| crystal | symmetry | system | functional | remark | result |
|---|---|---|---|---|---|
| FeMnTi2 | Fm-3m, No. 225 | - | r²SCAN | doubtful | total magnetic moment per atom 0.14 μB per atom |
| O3SiZn | Pnma, No. 62 | neutral oxygen vacancy (4-fold site), 40-atom supercell, elemental reference states | PBEsol | - | E_form 5.50 eV |
| CGaTi3 | Pm-3m, No. 221 | neutral gallium self-interstitial, 40-atom supercell, elemental reference states | HSE06 | doubtful: it includes the strain energy of another functional's geometry | E_form 4.21 eV |
| AuHfPt2 | - | film, in (110) orientation,, thickness t ≈ 12 Å | HSE06 | - | density of states within about 0.2 eV of the Fermi energy 0.273 states/eV per atom |
| Ga2In3Te5(110) surface | I4/mmm, No. 139 | slab thickness = 6.1 Å | PBEsol | doubtful: the k-mesh, or the interpolation on it, may be too coarse | density of states within about 0.2 eV of the Fermi energy 0.357 states/eV per atom |
| TaB | Cmcm | - | PBEsol | - | enthalpy of formation -0.87 eV per atom |
| Mo2S6Ti | Cm, No. 8 | - | HISS | doubtful | theoretical Eg 0.57 eV |
| AuInZr | - | film, in (10-10) orientation,, slab thickness of about 12 Å, indexed in the ordered cell, Au atoms nearest the surface replaced with Cu | PBEsol | - | electron work function 3.79 eV |
| Y3Cu4Si2 | C2/m | neutral Y vacancy (site 2 of 2), 27-atom cell, from the pure elements | PET-OMat-S (machine-learned potential) | - | E_form 3.79 eV |
| Br5Cs2Tl3 | C2/m, No. 12 | neutral fluorine at an interstitial site, 30-atom supercell, elemental reference states | PBEsol | - | E_form -1.60 eV |
| MgSSe7Zn7 | Cm, No. 8 | substitutional copper impurity at the zinc site (site 5 of 5), doped with 14.3% copper | r²SCAN | - | a-axis length 11.23 angstrom; lattice parameter b 7.983 angstrom; lattice constant c 9.763 angstrom; mean distance between the dopant and its 4 nearest neighbours 2.385 angstrom; relative variation of the volume per atom -1.346 % |
| Bi2CaO6(11-20) surface | P-31m, No. 162 | slab thickness = 5.5 Å | HISS | - | E_vac − E_CBM 5.90 eV |
| AlMn | Pmma, No. 51 | - | HSE06 | - | theoretical Eg 0.00 eV |
| Ag7Cu2 | C2/m | neutral Cu vacancy, 36-atom cell, Cu-rich | HSE06 | doubtful: it includes the strain energy of another functional's geometry | E_form 0.50 eV |
| AsIn2N | Pmc2_1, No. 26 | neutral indium vacancy (site 1 of 2), cell size N_atoms = 32 | WC | - | density of states within about 0.4 eV of the Fermi energy 0.303 states/eV per atom |
| AuMg4Sc5 | P4/mmm, No. 123 | neutral magnesium vacancy (8-fold site), cell size N_atoms = 40 | r²SCAN | - | density of states within about 0.4 eV of the Fermi energy 0.987 states/eV per atom |
| HfRu3Sc2 | P-3m1, No. 164 | substitutional nickel impurity at the ruthenium site (next to 1 Hf and 7 Sc), site fraction 1/18 | BEEF-vdW | - | density of states within about 0.4 eV of the Fermi energy 0.584 states/eV per atom |
| MoO2Rb2S2(001) surface | C2/c, No. 15 | slab thickness = 8.4 Å | r²SCAN | - | E_vac − E_CBM 3.18 eV |
| C2Hf3N3Zr2 | C2/m, No. 12 | - | optB88-vdW | - | density of states within about 0.4 eV of the Fermi energy 0.228 states/eV per atom |
| Ti2Pd2In | - | (100) film, about 11 Å thick (on the ordered crystal's own axes), with Ag for the outermost Pd | PBEsol | - | average distance from each atom to its closest neighbor 2.669 angstrom; thickness excluding van der Waals radii 9.601 angstrom; distance from a substituent to the closest unsubstituted atom of the slab 2.750 angstrom |
| lithium azide (LiN3) | C2/m, No. 12 | (010) slab, slab thickness = 11.5 Å | HISS | - | theoretical Eg 5.68 eV |
| As4BiLa5 | I4/mmm, No. 139 | neutral lanthanum vacancy (next to 5 As and 1 Bi), cell size N_atoms = 30 | LDA | - | density of states within about 0.4 eV of the Fermi energy 0.242 states/eV per atom |
| Au5CoIn2 | Pm, No. 6 | - | r²SCAN | - | density of states within about 0.4 eV of the Fermi energy 0.338 states/eV per atom; spin polarisation near the Fermi level -14.51 %; highest spin moment of any atom 1.948 Bohr magnetons |
| H4IP | P4/nmm, No. 129 | 2D sheet, 2 layers thick | r2SCAN+D3(BJ) | - | IP 6.92 eV |